With PBE0-D3(BJ), we obtain for the gas-phase reaction Zn(NMe2)2 + NH3 → Zn(NH2)(NMe2) + HNMe2 (remark: not checked against measurements; the barrier from the reactants' complex may be much higher) an enthalpy of activation, ΔH‡, at T = 298 K for a single step, with separated reactants as the zero of enthalpy of -7.4 kJ mol⁻¹ and an entropic term ΔS‡ of the one-step barrier at 298 K and 1 bar, measured from separated reactants of -150 J/(mol K).